{"compound": "bare (0001) face of ruthenium", "system": "tricarbonyl(trimethylenemethane)ruthenium adsorbed on a full inhibitor layer of phenol (bound by phenol → C6H5O* + ½ H2; 2.5 per nm²), lateral cell area: 1.57 nm²", "method": "optB88-vdW//r2SCAN+rVV10", "remark": "not checked against measurements", "molecular adsorption energy (negative if bound) [eV]": -0.70}
{"compound": "bare (100) face of copper", "system": "MoCl5 adsorbed on a full inhibitor layer of aniline (bound by aniline → C6H6N* + ½ H2; 3.9 per nm²), lateral cell area: 1.01 nm²", "method": "r2SCAN+rVV10", "remark": "not checked against measurements; it binds more strongly between the inhibitors; the adsorbed precursor is ionized, so this holds only at about one per cell", "molecular adsorption energy (negative if bound) [eV]": -1.28}
{"compound": "a-HfO2 slab with 6.7 surface OH per nm²", "system": "tris(methylcyclopentadienyl)yttrium adsorbed on a full inhibitor layer of butanethiol (bound by BuSH + OH* → C4H9S* + H2O; 3.3 per nm²), less one molecule per cell,, lateral cell area: 1.19 nm²", "method": "ωB97M-V//r2SCAN+rVV10", "remark": "not checked against measurements; one patch of a glass that a learned potential made", "molecular adsorption energy (negative if bound) [eV]": -1.63}
{"compound": "clean (100)-oriented TiN surface", "system": "TiI4 adsorbed on a full inhibitor layer of butanethiol (bound by BuSH → C4H9S* + ½ H2; 5.6 per nm²), less one molecule per cell,, lateral cell area: 1.78 nm²", "method": "rev-vdW-DF2//r2SCAN+rVV10", "remark": "not checked against measurements; the reference layer relaxed to a lower form", "molecular adsorption energy (negative if bound) [eV]": -0.50}
{"compound": "bare (110) face of tungsten", "system": "MoCl5 adsorbed on a full inhibitor layer of CF3C2H4SH (bound by CF3C2H4SH → C3H4SF3* + ½ H2; 6.1 per nm²), lateral cell area: 1.48 nm²", "method": "rev-vdW-DF2//r2SCAN+rVV10", "remark": "not checked against measurements", "molecular adsorption energy (negative if bound) [eV]": -0.29}